Simulation summary

compound	space group	case	method	nearest-neighbour distance of H in the bulk, charge state +1 [angstrom]	Löwdin charge of H in the bulk, charge state +1 [e]
silicon (Si)	#227	hydrogen interstitial at the 90° Shockley partial, Burgers vector 1/6⟨112⟩, line along ⟨110⟩, glide plane (111), core structure: glide set, with the single-period reconstruction, one defect per 15.4 Å of line	r²SCAN	1.59	-0.11